First-principles data

Task: estimate the r2SCAN meta-GGA result for a Zn atom (bonded to 4 O; 3.28 Å from the defect) at an O vacancy (charge 0; the missing O was bonded to 3 In and 1 Ga; nearest metals In at 1.7 Å, Ga at 1.8 Å, In at 2.4 Å, In at 2.6 Å and Zn at 3.3 Å) in a-InGaZnO4 at a low density of 5.53 g/cm³ (remark: not checked against measurements; a learned potential made the glass; with the core hole its sign may differ).
Answer: initial-state contribution to the Zn 1s binding energy shift from the average over Zn atoms in the defect-free film -0.07 eV and initial-state Zn 1s core-level binding energy shift relative to the same atom in the defect-free structure -0.02 eV